Simulation summary

We ran r²SCAN+rVV10 on KICl$_4$ (I4/mcm, tetragonal) and found that its pressure coefficient of the mean refractive index is 50.58 10⁻³ per GPa, its maximum stress-optic coefficient is 78.1 per TPa, its max. AOFM for longitudinal acoustic waves is 192.33 10⁻¹⁵ s³/kg and its highest value of the Brillouin figure n⁷p²/(ρv) is 1131.2 10⁻⁹ m² s/kg.
When AuScS2 (R-3m) is calculated with DFT (r2SCAN), the pressure coefficient of the mean refractive index is 21.66 10⁻³ per GPa, the maximum stress-optic coefficient is 68.97 per TPa, the max. AOFM for longitudinal acoustic waves is 32.72 10⁻¹⁵ s³/kg and the highest value of the Brillouin figure n⁷p²/(ρv) is 1164.7 10⁻⁹ m² s/kg.
When TaCsO$_2$F$_2$ (P$\bar{6}$2m, hexagonal) is calculated with DFT (r2SCAN), the pressure coefficient of the mean refractive index is 15.24 10⁻³ per GPa, the maximum stress-optic coefficient is 11.25 per TPa, the max. AOFM for longitudinal acoustic waves is 9.51 10⁻¹⁵ s³/kg and the highest value of the Brillouin figure n⁷p²/(ρv) is 143.2 10⁻⁹ m² s/kg.
When zavaritskite (BiOF) is calculated with r²SCAN+rVV10, the pressure coefficient of the mean refractive index is 2.49 10⁻³ per GPa, the maximum stress-optic coefficient is 8.22 per TPa, the max. AOFM for longitudinal acoustic waves is 9.35 10⁻¹⁵ s³/kg and the highest value of the Brillouin figure n⁷p²/(ρv) is 67.0 10⁻⁹ m² s/kg.